crystal  case  method  remark  segregation energy at the most stable site, relative to a substitutional site in bulk Ir (negative = favorable segregation) [eV]
aluminum solute at the Σ11[11̄0](113) symmetrical tilt grain boundary in face-centered cubic iridium  one solute atom per 0.86 nm²  PBEsol  the same calculation in r2SCAN missed its lab check  -0.23